DFT results

Task: estimate the LDA result for Cs2SN2 (R-3m).
Answer: formation energy from the elements -0.78 eV per atom

Q: What does optB86b-vdW give for In5As2Sb3 (R3m) (remark: doubtful: it includes the strain energy of another functional's geometry)?
A: The formation energy from the elements is -0.08 eV per atom.

Q: What does r²SCAN give for Mg3Zn3S2Se4 (#8)?
A: The formation energy from the elements is -1.21 eV per atom.

Q: What does HSE06 give for Ti2RuB2 (#127) (remark: doubtful: it includes the strain energy of another functional's geometry)?
A: The formation energy from the elements is -1.06 eV per atom.

Task: estimate the r²SCAN result for Fe2RuAl3 (P4/mmm) (remark: doubtful: it relaxed to a cell whose proportions differ from the given one's by over 8%).
Answer: formation energy from the elements -0.37 eV per atom

Q: What does LDA give for Pb6SiO8 (#216)?
A: The formation energy from the elements is -1.69 eV per atom.

Task: estimate the PET-OMat-S (machine-learned potential) result for Zr4GeC2S (#187).
Answer: formation energy from the elements -1.13 eV per atom

Task: estimate the PET-OMAD-S (machine-learned potential) result for WRu3Cu2 (#123).
Answer: formation energy from the elements 0.29 eV per atom